Simulation summary

- TaSi (P213): r2SCAN Ta–Si nearest-neighbor distance 2.54 angstrom
- MnCoZn4 intermetallic (C2/m, #12): r2SCAN nearest-neighbour Zn–Zn distance 2.41 angstrom, Mn–Co nearest-neighbor distance 2.62 angstrom
- palladium indium telluride (Pd6InTe2) (P-62m, #189): r2SCAN Pd–Te nearest-neighbor distance 2.63 angstrom, Pd–In nearest-neighbor distance 2.67 angstrom
- ordered ScIn1.5Al0.5 (Cmmm, #65): r2SCAN Sc–Al nearest-neighbor distance 2.99 angstrom, nearest-neighbour In–In distance 3.01 angstrom, Sc–In nearest-neighbor distance 3.01 angstrom
- barium lead telluride (BaPb4Te5) (Immm, #71): r²SCAN+rVV10 Pb–Te nearest-neighbor distance 3.22 angstrom, Ba–Te nearest-neighbor distance 3.31 angstrom
- Ba3In4 intermetallic (Immm, #71): r2SCAN nearest-neighbour In–In distance 2.87 angstrom, Ba–In nearest-neighbor distance 3.64 angstrom
- Cu4GeP10 (R3m, #160): r2SCAN nearest-neighbour P–P distance 2.17 angstrom, Cu–P nearest-neighbor distance 2.21 angstrom, Ge–P nearest-neighbor distance 2.56 angstrom
- lead cadmium plutonium oxide (Pb2CdPuO6) (C2/m, #12): r²SCAN+U Pu–O nearest-neighbor distance 1.87 angstrom, Cd–O nearest-neighbor distance 2.26 angstrom, Pb–O nearest-neighbor distance 2.41 angstrom
- manganese cobalt arsenide (MnCo3As4) (P2/m, #10): r2SCAN Co–As nearest-neighbor distance 2.34 angstrom, Mn–As nearest-neighbor distance 2.55 angstrom
- RuOsSb4 (P2/m): r2SCAN Ru–Sb nearest-neighbor distance 2.64 angstrom, Os–Sb nearest-neighbor distance 2.65 angstrom
- Pt9ZnGa2 intermetallic (P4/mmm, #123): r2SCAN Pt–Ga nearest-neighbor distance 2.75 angstrom, nearest-neighbour Pt–Pt distance 2.76 angstrom, Pt–Zn nearest-neighbor distance 2.76 angstrom
- cesium zinc manganese chloride (Cs3ZnMn2Cl9) (R3m, #160): r²SCAN+U+rVV10 Zn–Cl nearest-neighbor distance 2.46 angstrom, Mn–Cl nearest-neighbor distance 2.52 angstrom, Cs–Cl nearest-neighbor distance 3.59 angstrom